The band of the bend of OH bonded to Si (mixed with the Si-O stretch of OH bonded to Si; motion of the slab's own bonds; the higher in wavenumber of 2 such; one mode per cell) at the reacting site before the step O-MoOCl3* + H → O-MoOCl2* + HCl (earlier: MoOCl4 binds at O-H and loses Cl as HCl) on α-cristobalite SiO2(101) with 4.9 single silanols per nm² (1.6 nm² cell) was studied in rev-vdW-DF2 (remark: not checked against measurements), where its IR band intensity per simulation cell (electric field along the surface normal) equals 31 km/mol.